HSE06 on r2SCAN geometries run on reduced-density amorphous InGaZnO4 (ρ = 4.75 g cm⁻³), O atom (of a hydroxyl; neighbours Zn at 1.95 Å (which has 3 O), In at 2.13 Å (4 O); H at 0.974 Å; 0.97 Å from the defect) at an O vacancy holding two H (charge +2; as one H on metal and a hydroxyl; the missing O was bonded to 2 In and 1 Ga; nearest metals Ga at 1.7 Å, In at 2.0 Å, In at 2.3 Å, In at 3.6 Å and Zn at 4.6 Å) (remark: such values missed their lab check; a learned potential made the glass) finished: C_Q(¹⁷O) = 7.14 MHz, EFG asymmetry parameter η = 0.54